First-principles data

hydroxylated m-HfO2(-111) slab with 2.3 singly coordinated and 2.3 bridge-bonded OH groups per nm² of surface, surface O atom (bonded to Hf, and to Hf of the adsorbate; level with the adsorbate-free surface's top heavy atom) beside the adsorbed product of the step O-H* + O-Hf(OtBu)3* → (O)2Hf(OtBu)2* + tBuOH (earlier: Hf(OtBu)4 binds at O-H and loses OtBu as tBuOH), coverage 0.76 per nm² by HSE06 ΔSCF on r2SCAN+rVV10 geometries (remark: its lab check passed, but had no case like this; the product may have lower forms) -> core-level O 1s binding energy (from the vacuum level of the adsorbate-free surface, calibrated to one measured line) 534.46 eV, core-level O 1s binding-energy shift (relative to the substrate's own line) -0.73 eV
vapor-phase oxidative addition (OA) step Mo(CH2CHCHCH2)2 + SiH2Cl2 → Mo(CH2CHCHCH2)2(SiH2Cl)Cl by ωB97X-D3(BJ) -> Si-Cl distance (broken bond, in the product) 2.56 Å, Si-Cl Mayer bond order (broken bond, in the product) 0.29, Mo-Si distance (new bond in the product) 2.50 Å, Mo-Si Mayer bond order (new bond in the product) 0.79, Mo-Cl distance (new bond in the product) 2.45 Å, Mo-Cl Mayer bond order (new bond in the product) 0.78
bare Rh(111), band of the in-plane vibration of H bonded to three Rh (the lower in wavenumber of 2 such; one mode per cell) at the reacting site after the step SiH2Cl* → SiH2* + Cl* (earlier: SiH2Cl2 dissociates at its bond to Cl), 1.0 nm² cell by r2SCAN+rVV10 (remark: not checked against measurements; the product may have lower forms) -> infrared intensity (per cell, field normal to the surface) 0.0 km/mol
alpha-aluminium oxide in R-3c, La–Ge complex (La_Al–Ge_Al), charge +1, atom: O with 3 Al at 1.88 to 2.00 Å and 1 Ge at 1.89 Å, 1.9 Å from the defect by HSE06 ΔSCF on r2SCAN geometries (remark: such values missed their lab check) -> core-level O 1s binding-energy shift (relative to the perfect crystal) 0.62 eV
amorphous In2O3, In atom (bonded to 5 O at 2.09 to 2.22 Å), defect-free, quenched sample 5 by DFT-r2SCAN (remark: such values missed their lab check, which had only other elements; a learned potential made the glass) -> quadrupole coupling C_Q of ¹¹⁵In -156 MHz, field-gradient asymmetry η 0.61
Ni2Al3 in P-3m1, D513 structure, in tension along [2-1-10], other stresses relaxed by DFT-r2SCAN (remark: past the first instability in r2SCAN) -> transverse strain (perpendicular to the load and to [01-10], at 17.5% tensile strain) -2.0 %, transverse strain (perpendicular to the load and to [01-10], at 20% tensile strain) -2.2 %, transverse strain (perpendicular to the load and to [01-10], at 22.5% tensile strain) -2.4 %, transverse strain (perpendicular to the load and to [01-10], at 25% tensile strain) -2.6 %, transverse strain (perpendicular to the load and to [01-10], at 27.5% tensile strain) -2.9 %
alpha-quartz silicon(IV) oxide, vacancy–F complex (V_O–F_O), net spin 0 μB at charge +3 and 1 μB at charge +2, in a metastable form at charge +2 by DD-r2SCAN (remark: one charge is never the lowest (negative U); the pair isn't bound at some charges; an unsure charge correction) -> transition level above valence band (+3/+2) 4.78 eV, transition level below conduction band (+3/+2) 5.80 eV
cobalt substituted for rhodium at the coincidence interface of RhAl(110) and oxygen-terminated alpha-quartz SiO2(0001), substituting for Rh 1.4 Å from the interface plane, one solute atom per 1.25 nm², matched at 10:6 surface cells, rotated by 0°, SiO2 strained by 0.9% and -1.1% by DFT-r2SCAN (remark: not checked against measurements; an idealized interface, with no sites tried inside the SiO2; the partner has distorted) -> segregation energy from a substitutional site in bulk RhAl (negative if bound) -0.04 eV
In-Zn-O in the amorphous phase (In:Zn at. ratio 1:5), Zn atom (with a share of the trapped electrons; neighbours O at 2.00, 2.03 and 2.06 Å; nearest metal Zn at 2.53 Å; 1.88 Å from the defect) at an O vacancy holding one H (charge -1; as H on metal; the missing O was bonded to 4 Zn; nearest metals Zn at 1.7 Å, Zn at 1.8 Å, Zn at 1.9 Å, Zn at 2.1 Å and Zn at 3.2 Å) by HSE06 ΔSCF on r2SCAN geometries (remark: not checked against measurements; a learned potential made the glass; it may ionize in a larger cell; metals trap two of the electrons, and in HSE06 such forms are almost never as stable as charge +1; without the cell's charged background, about 0.2 eV higher per unit of positive charge) -> core-level Zn 2p binding-energy shift (relative to its element's mean in the defect-free film) -0.37 eV
SiI3OCH(CH3)2(ads) → SiI2OCH(CH3)2(ads) + I(ads) on Ti5Si3(0001) with mixed Si/Ti termination by rev-vdW-DF2 (remark: this method missed its lab check; the program warned about an electronic state; it probably has a faster way to split) -> energy of the transition state relative to the gas-phase reactant -3.22 eV
luzonite Ga0.75Al0.25As in P-43m, Ru-for-Al substitution (Ru_Al), an ordered alloy by r2SCAN with HSE06 band edges (remark: a charge may not be stable) -> lowest stable charge -2 e
bare Mo(110), band of the C-H stretch of CH bonded to two C and two Mo (the lower in wavenumber of 2 such; one mode per cell) at the reacting site after the step aniline → NHPh* + H* (aniline dissociates at a bond to H), 1.1 nm² cell by DFT-PBEsol (remark: the product may have lower forms) -> mean length of the stretching bonds 1.125 Å
a-InGaZnO4 terminated by OH at an areal density of 6.9 nm⁻², band of the Ga-F stretch of F bonded to Ga and W (mixed with the W-O stretch of OH bonded to Ga and W; one mode per cell) at the reacting site before the step O-WF5* + H2O → O-WF4(OH)* + HF (earlier: WF6 binds at O-H and loses F as HF), 1.2 nm² cell by r2SCAN+rVV10 (remark: not checked against measurements; one small patch, and a learned potential made the glass) -> infrared intensity (per cell, field normal to the surface) 14 km/mol
gas-phase ligand transfer Al(CH3)F2 + Al(CH3)3 → Al(CH3)2F + Al(CH3)2F by ωB97X-D3(BJ) -> Al-F distance (reacting bond in the first reactant) 1.65 Å, Al-F Mayer bond order (reacting bond in the first reactant) 1.10, Hirshfeld charge on the Al in the first reactant 0.73 e, Al-C distance (reacting bond in the second reactant) 1.96 Å, Al-C Mayer bond order (reacting bond in the second reactant) 1.05, Hirshfeld charge on the Al in the second reactant 0.59 e
diamond cubic Si in Fd-3m, Se on Si's site, neutral by DFT-HSE06 (remark: rough, as its electronic state depends on the k-points; the force constants are rough) -> stretching force constant between Se and Si (the 4 nearest Si) 2.1 eV/Å²
the aqueous equilibrium [Y(HSO4)(H2O)8]²⁺ ⇌ [Y(SO4)(H2O)7]⁺ + H2O + H⁺, ligand, in any protonation state: sulfate by r2SCAN-D4/SMD//B3LYP-D4 with no outer waters and a literature proton hydration energy (remark: the same calculation in ωB97M-V/SMD missed its lab check; the method's mean absolute error on like measurements is 4.0 log units) -> pKa at 25 °C -5.8
bare monoclinic-phase ZrO2(-111), reaction TiCl4 → TiCl3* + Cl* (dissociative adsorption), 1.33 nm² cell by r2SCAN+rVV10 (remark: so low a frequency is only rough) -> lower bound on the transition state's imaginary frequency 69 cm-1
N substituting for O near the a-HfO2/a-InGa3Zn2O8 interface, 5.5 Å into the amorphous HfO2 from interface 1, at a site bonded to 4 Hf by TASK (remark: one site in one model; a metastable level in HSE06; the same calculation in HSE06 missed its lab check) -> transition level above valence band of amorphous InGa3Zn2O8 (0/-1) 1.70 eV
rutile (titanium(IV) oxide), Ag-for-Ti substitution (Ag_Ti), charge 0, spin 1/2, about D2h symmetry, nucleus: O with 3 Ti at 1.95 to 1.97 Å, 4.54 Å from the atom with the most spin, mean of 2 alike by DFT-HSE06 (remark: this charge is never the stable one) -> principal ¹⁷O hyperfine value (smallest in size) -3.33 MHz, principal ¹⁷O hyperfine value (middle in size) -3.52 MHz, principal ¹⁷O hyperfine value (largest in size) -8.23 MHz, core-polarization part of the isotropic ¹⁷O hyperfine coupling 0.90 MHz
O at a subsurface interstitial site of Si-terminated PtSi(011), axes b < a < c, 1.3 O atoms/nm², most stable site 2.37 to 4.73 Å deep by rev-vdW-DF2 (remark: this method missed its lab check on pure metals) -> absorption energy (O taken from gaseous H2O minus H2, negative if exothermic) 1.69 eV
SiH4* → SiH3* + H* on Si-terminated C54-TiSi2(111) with 15.4 F/nm² preadsorbed, 1.36 nm² cell by rev-vdW-DF2 (remark: this method missed its lab check on clean surfaces' barriers; the surface itself rearranges; the layer rearranges into a lower form than its reference; the layer has a lower arrangement that the search missed; counts from the reactant's rearranged layer; may include a further rebuilding of the surface; the barrier may be too low, as DFT didn't follow the whole path) -> activation barrier from the adsorbed reactant 1.34 eV
amorphous In-Ga oxide (In:Ga = 1:5), Ga atom (bonded to 5 O; 3.99 Å from the defect) at an O vacancy (charge +2; the missing O was bonded to 1 In and 2 Ga; nearest metals Ga at 2.5 Å, In at 2.7 Å, In at 3.4 Å, Ga at 3.6 Å and Ga at 3.7 Å) by HSE06 on r2SCAN geometries (remark: such values missed their lab check; a learned potential made the glass; includes a lasting rearrangement of the glass) -> quadrupole coupling C_Q of ⁷¹Ga 8.2 MHz
single adatom of Sn at a step of type A (square microfacet) on Pt(111) by transition-state theory on PBEsol (remark: the same calculation in r2SCAN+rVV10 missed its lab check on barriers) -> rate per path of hopping on the terrace (25 °C) 1.4e+09 s⁻¹, rate per path of hopping on the terrace (100 °C) 6e+09 s⁻¹, rate per path of hopping on the terrace (250 °C) 3e+10 s⁻¹, rate per path of hopping on the terrace (400 °C) 7.4e+10 s⁻¹
β-Si3N4(0001) surface with 6.0 NH2 and 6.0 NH groups per nm², surface N atom (bonded to H and Si, and to V of the adsorbate; donating an H bond to N; level with the adsorbate-free surface's top heavy atom) beside the adsorbed product of the step N-H* + VO(OiPr)3 → N-VO(OiPr)2* + iPrOH, coverage 0.67 per nm² by r2SCAN+rVV10 (remark: the product may have lower forms) -> bond length N-H 1.02 Å, bond length N-Si 1.74 Å, bond length N-V (to the adsorbate) 1.83 Å, hydrogen-bond length from H to its acceptor (donated to N) 1.96 Å
clean (10-10) facet of AlN, etch step *Al + *NH2 + HF(g) → *Al-F + NH3(g) (HF turning NH2 into NH3; once the site has reacted with 2 HF), 0.93 nm² cell by r2SCAN+rVV10 -> length of the new Al-F bond in the product 1.80 Å
the gas-phase oxidative addition Cu(hfac) + H2O → CuH(hfac)(OH), hfac: hexafluoroacetylacetonate by ωB97X-D3(BJ) -> activation entropy at 298 K and 1 bar (from separated reactants, singlet path) -143.0 J/(mol K), zero-point contribution to the activation enthalpy (from separated reactants, singlet path) -2.7 kJ/mol
gas-phase conversion of NiCl2 to Ni(SiHCl2)Cl via silylation by SiH2Cl2 with release of HCl by ωB97M-V//ωB97X-D3(BJ) (ωB97X-V for some structures) -> Eckart tunneling factor at the highest transition state (100 °C, singlet path) 1, Eckart tunneling factor at the highest transition state (200 °C, singlet path) 1, Eckart tunneling factor at the highest transition state (300 °C, singlet path) 1, Eckart tunneling factor at the highest transition state (400 °C, singlet path) 1
gaseous GeF4(SMe2), name: (dimethyl sulfide)tetrafluorogermanium by binary-encounter-Bethe (BEB) theory on G0W0 levels//ωB97X-D3(BJ) (remark: this method missed its lab check) -> peak total electron-impact ionization cross section 16.3 Å²
a regular As-As bond with added O near the interface of Al2O3 on As-terminated In0.5Ga0.5As(001), 1.2 Å into the In0.5Ga0.5As from interface 1, the upper As-terminated (001) face of In0.5Ga0.5As against Al2O3 by HISS (remark: one site in one model; includes a wider rearrangement of the stack; not checked against measurements) -> binding energy (positive if bound) relative to a free O atom (charge 0 before and after) 5.01 eV
originally bare rutile-type SnO2(110) slab with 3.1 O nm⁻² removed and 2 F added in place of each, reaction O(surface) + 2 HF(g) → 2 F(surface) + H2O(g), 1.29 nm² cell by rev-vdW-DF2//r2SCAN+rVV10 (remark: not checked against measurements; sensitive to the slab's thickness) -> mean reaction energy (from zero up to this coverage) -1.64 eV, mean reaction energy (from 2.3 per nm² up to this coverage) -1.30 eV
(100)-oriented orthorhombic Hf0.5Zr0.5O2 on amorphous SiO2, Hf atom (bonded to 6 O at 1.92 to 2.62 Å; 2.4 Å from the defect's centre; 1.3 Å into the orthorhombic Hf0.5Zr0.5O2 from the interface) at an O vacancy (charge -2; 3.0 Å into the orthorhombic Hf0.5Zr0.5O2 from the interface) in a stack by HSE06 ΔSCF (remark: atoms' shifts narrowly missed their lab check; one small model of the interface; the alloy is an ordered stand-in; the frozen core made Hf's shifts 21% too large in test molecules) -> core-level Hf 4f binding-energy shift (relative to the mean line inside the orthorhombic Hf0.5Zr0.5O2 without the defect) -1.60 eV
gaseous Y(allyl)3, name: tris(allyl)yttrium by PBE0-D3(BJ)//ωB97X-D3(BJ) (remark: not checked against measurements) -> vertical ionization energy 7.11 eV, adiabatic ionization energy 6.96 eV, adiabatic electron affinity 0.42 eV, anion vertical detachment energy 0.54 eV